Computed values

| crystal | symmetry | system | theory | remark | result | experiment |
|---|---|---|---|---|---|---|
| Mn2HfTiO6 | R3 | - | mBJ | - | largest spin moment on one atom 4.561 μB | - |
| trigonal tellurium | P3_121 | -1% uniaxial deformation along [11-20] | PBE+D3 | doubtful: the gap is so narrow that the bands may be crossed or inverted | calculated band gap 0.11 eV | unstrained Te (hexagonal, P3121): band gap 0.33 eV |
| BaTiO3 (barium metatitanate) | Amm2 | under biaxial strain of +0.5% in the (001) plane | DFT (PBE) | - | energy relative to the unstrained cell 0.512 meV/atom; mean in-plane stress, positive in tension 1.467 GPa | - |
| B20 PtAl | - | under an applied pressure of 4 GPa | RPBE | doubtful | density of states within about 0.2 eV of the Fermi level 0.169 states/eV per atom | - |